compound & system & method & remark & result \\
\hline
a-In-Sn-O (In:Sn = 5:1) containing an H_i defect & - & HSE06 & a learned potential made the glass; not checked against measurements; leaves out levels buried in the valence band; some of its traps are shallow in r2SCAN, and may ionise in a larger cell & standard deviation over sites of the filled Kohn-Sham defect level (charge -1, as a hydroxyl beside two trapped electrons) 0.28 eV \\
hydroxylated α-cristobalite SiO2(101) with 4.9 single silanols per nm² & reaction O-WCl4* + N2H4 → O-WCl3(NHNH2)* + HCl (co-reactant's ligand exchange; following O-H* + WCl5 → O-WCl4* + HCl; the grafted W is bonded to one O and one OH of the surface), 1.63 nm² cell & rev-vdW-DF2//r²SCAN+rVV10 & not checked against measurements; other bonds change too & reaction energy (from the separated reactants to the separated products) 0.01 eV; reaction energy (from the separated reactants to the adsorbed products, before desorption) -0.63 eV; desorption energy of the gaseous product 0.64 eV \\